## film of hexagonal thulium(0001) on tetragonal zinc fluoride (100)
r2SCAN+rVV10 results
remark: this method failed a lab check: work of separation
W_sep: 3.86 J m-2